Calculated properties

| Formula | Case | Functional | r(Mo–H) for the bond being broken [angstrom] | Bond order (Mayer) of the Mo–H bond undergoing cleavage | Breaking-bond distance r(Si–Si) [angstrom] | MBO(Si–Si) for the bond being broken | r(Mo–Si) for the bond being formed [angstrom] | Mayer bond order of the incipient Mo···Si bond |
|---|---|---|---|---|---|---|---|---|
| transition state of the gas-phase silylation MoH2Cp2 + Si2Cl6 → MoH(SiCl3)Cp2 + SiHCl3 | reaction path with 2S+1 = 1 | ωB97X-D3(BJ) | 1.73 | 0.42 | 2.92 | 0.43 | 2.56 | 0.84 |